Computed values

With DFT-PBEsol, we obtain for Li₂CdGeSe₂S₂ (space group #1) a softest optical mode frequency at q = 0 (negative if unstable) of 60.83 1/cm, a one-third of the trace of the high-frequency dielectric tensor of 5.586 and a directionally averaged long-wavelength refractive index of 2.364.